r2SCAN+D4 run on Mg2Zn3Al2 (space group C2/m), (110) surface, 11.1 Å film finished: γ_surf = 1.01 J m⁻²
GGA-PBEsol run on (11-20)-oriented Al2 Ni1 Sr1 surface (space group R3m), 10.5 Å slab finished: γ_surf = 1.09 J m⁻²
r2SCAN meta-GGA run on CaNi4Si2 (space group I4/mcm), (101) surface, 7.6 Å film finished: γ_surf = 1.73 J m⁻²
HSE06 hybrid DFT run on (110)-oriented Cr1 Mn4 Nb5 surface (space group P4/mmm), 8.6 Å slab (remark: doubtful: it includes the strain energy of another functional's geometry) finished: γ_surf = 1.33 J m⁻²
r2SCAN+rVV10 run on CrIr2 (space group Cmcm), (001) surface, 4.2 Å film finished: γ_surf = 3.02 J m⁻²
GGA-PBEsol run on (100)-oriented Ca1 Co1 Sb2 surface (space group P4/nmm), 8.5 Å slab finished: γ_surf = 0.77 J m⁻²
DFT-LDA run on (010)-oriented ordered TlCl0.6Br0.4 surface (space group C2/m), 4.4 Å slab (remark: doubtful: it includes the strain energy of another functional's geometry) finished: γ_surf = 0.18 J m⁻²
MACE-MPA-0 (machine-learned potential) run on (110)-oriented Ca1 Si1 Sr1 surface (space group F-43m), 12.9 Å slab finished: γ_surf = 0.62 J m⁻²
EAM (force field) run on (10-10)-oriented Co4 Fe1 Pt1 surface (space group P6/mmm), 10.4 Å slab finished: γ_surf = 2.30 J m⁻²
GGA-PBEsol run on (11-20)-oriented Cr1 Rb1 Se2 surface (space group R-3m), 3.8 Å slab finished: γ_surf = 0.31 J m⁻²
PET-MAD-S 1.6 (machine-learned potential) run on (110)-oriented Al2 In1 Ir3 surface (space group P4/mmm), 4.2 Å slab finished: γ_surf = 2.01 J m⁻²
MACE-MPA-0 (machine-learned potential) run on (10-11)-oriented Mo1 Pd4 surface (space group R-3m), 9.5 Å slab finished: γ_surf = 1.70 J m⁻²
HISS run on (001)-oriented Ba1 Mg1 S2 surface (space group Pnma), 6.9 Å slab (remark: doubtful: it includes the strain energy of another functional's geometry) finished: γ_surf = 0.58 J m⁻²
EAM (force field) run on (11-20)-oriented Au1 Fe1 Pt2 surface (space group R-3m), 5.5 Å slab finished: γ_surf = 2.06 J m⁻²
DFT-LDA run on (110)-oriented B1 neptunium monoselenide surface, 6.0 Å slab (remark: doubtful: it includes the strain energy of another functional's geometry) finished: γ_surf = 1.48 J m⁻²
DFT-LDA run on (010)-oriented Rh2 Y2 Zn1 surface (space group Immm), 8.7 Å slab (remark: doubtful: it includes the strain energy of another functional's geometry) finished: γ_surf = 1.90 J m⁻²